Simulation summary

2H-SiC [P63mc] (started as wurtzite) was studied in DFT-r2SCAN (remark: doubtful: it includes the strain energy of another functional's geometry), where its total-energy difference E − E_P3m1 equals 3.15 meV/atom.